Simulation summary

HSE06 on r2SCAN geometries run on amorphous InGaZnO₄ with a low mass density of 5.53 g cm⁻³, O atom (bonded to 1 In and 2 Ga; 2.91 Å from the defect) at interstitial H (charge -1; as H on metal; nearest metals In at 1.8 Å, In at 2.3 Å, Ga at 3.2 Å, Zn at 3.5 Å and Ga at 3.5 Å) (remark: such values missed their lab check; a learned potential made the glass; usually not the lowest form at this charge) finished: ¹⁷O C_Q = 5.72 MHz